Calculated properties

Task: estimate the PET-OMat-S (machine-learned potential) result for trigonal Ca1 O6 Pt1 W1 [P312, #149].
Answer: lowest optical phonon at the zone centre (negative if imaginary) 129.4 cm⁻¹

Task: estimate the PBEsol result for CsKRb2Ag4Te4 [I4mm].
Answer: lowest optical phonon at the zone centre (negative if imaginary) 34.93 cm⁻¹

Q: What does WC give for Pb2OSe [I-42d] (remark: without LO-TO splitting)?
A: The highest zone-center phonon frequency is 290 cm⁻¹.

Q: What does MACE-MPA-0 (machine-learned potential) give for TaNiGe [P-6m2] (remark: without LO-TO splitting)?
A: The highest zone-center phonon frequency is 292 cm⁻¹.

Q: What does PBEsol give for Mg6S2Te3Se [Cm]?
A: The formation energy is -1.0 eV per atom.

Task: estimate the r2SCAN+D3(BJ) result for Cs5H4F [R-3m].
Answer: computed band gap 2.9 eV

Task: estimate the PBEsol+DMFT result for orthorhombic Nb1 Te8 V1 W2 [Imm2, #44].
Answer: largest lasting moment of a d shell in the paramagnet 1.201 μB, largest instantaneous moment of a d shell 2.191 μB and mass enhancement of the quasiparticles 1.811

Task: estimate the r²SCAN result for rhombohedral Hg7 Se6 Te1 [R3m, #160] (P = 1 GPa).
Answer: lowest optical phonon at the zone centre (negative if imaginary) 11.95 cm⁻¹

Task: estimate the M06-2X result for Y2ScInN4 [P4/mmm] (remark: doubtful).
Answer: computed smallest direct gap 4.162 eV

Task: estimate the WC result for trigonal Cd1 Te6 Zn5 [P3m1, #156] (remark: doubtful: it includes the strain energy of another functional's geometry).
Answer: formation energy -0.4 eV per atom

Q: What does LAK give for monoclinic Al1 Au1 La1 [C2/m, #12]?
A: The computed band gap is 0.0 eV.

Q: What does SCAN+rVV10 give for tetragonal Bi4 Ge1 Hg2 Pb1 [I-4, #82]?
A: The density of states within about 0.2 eV of the Fermi level is 0.232 states/eV per atom.

Q: What does WC give for cubic Mo1 V1 W2 [F-43m, #216]?
A: The density of states within about 0.2 eV of the Fermi level is 0.457 states/eV per atom and the mean Fermi velocity is 7.063 10⁵ m/s.

Q: What does M06-SX give for triclinic Sb2 Se5 Si2 Te1 [P1, #1]?
A: The computed smallest direct gap is 1.278 eV.

Task: estimate the MACE-MPA-0 (machine-learned potential) result for monoclinic Se4 Sn1 Y2 [C2/m, #12].
Answer: lowest optical phonon at the zone centre (negative if imaginary) 30.57 cm⁻¹

Task: estimate the r²SCAN result for Nb2Ru2CN [Pm].
Answer: formation energy -0.2 eV per atom